the tetragonal ErPt2Si2 (1 1 2) surface (P4/nmm) (PtSi-terminated, with Er2Pt2Si2 beneath) was studied in r²SCAN, where its outward displacement of the outermost Si atoms relative to the slab centre equals -0.10 Å and its outward displacement of the outermost Pt atoms relative to the slab centre equals -0.29 Å. Within r²SCAN, the tetragonal Cu2O (1 0 1) surface (I4_1/amd) (Cu-terminated, with Cu and O beneath) is found to have an outward displacement of the outermost Cu atoms relative to the slab centre of -1.00 Å.